First-principles data

r²SCAN predicts that ordered Cr-for-Ti substitution (1 per 8 Ti sites) in NTi (space group Fm-3m) (neutral Ti7CrN8 cell of symmetry Fm-3m, in tension along [100], other stresses relaxed) (remark: not checked against measurements; the structure may change to another form before the highest stress; the magnetic moment jumps along the path; earlier instabilities weren't tested; the pure host has one before its peak) has an engineering tensile strain at peak stress of 20 % and a change in ideal tensile strength relative to the pure host of -15.5 %. RPBE predicts that HfO2 (space group Pca21) (polar orthorhombic structure, axes b < c < a, in tension along [001], other stresses relaxed) (remark: not checked against measurements; the functionals may not fail in the same way; the crystal gives way abruptly) has an engineering tensile strain at peak stress of 5.0 %. GGA-PBEsol predicts that cubic CdS (space group F-43m) (in tension along [100], other stresses relaxed) (remark: not checked against measurements; in r2SCAN an instability sets in before the peak) has an engineering tensile strain at peak stress of 47.5 %. GGA-PBEsol gives orthorhombic IrSi (space group Pnma) (MnP-type structure, axes b < a < c, in tension along [001], other stresses relaxed) (remark: not checked against measurements) an engineering tensile strain at peak stress of 16.2 %. RPBE predicts that cubic CuPd (space group Pm-3m) (in tension along [111], other stresses relaxed) (remark: not checked against measurements; in r2SCAN an instability sets in before the peak) has an engineering tensile strain at peak stress of 20 %. GGA-PBEsol gives hexagonal CdSe (space group P63mc) (wurtzite structure, in tension along [0001], other stresses relaxed) (remark: not checked against measurements) an engineering tensile strain at peak stress of 16.8 %. RPBE predicts that orthorhombic N2OSi2 (space group Cmc21) (sinoite structure, axes c < b < a, in tension along [100], other stresses relaxed) (remark: not checked against measurements; in r2SCAN an instability sets in before the peak) has an engineering tensile strain at peak stress of 32.5 %.